Q: What does r2SCAN give for Sr$_5$Pd$_6$P$_6$ [Pmma]?
A: The states at the Fermi level is 0.34 per eV per atom.

Task: estimate the r2SCAN result for Sr$_5$Al$_2$Sn$_5$ [C2/m].
Answer: states at the Fermi level 0.41 per eV per atom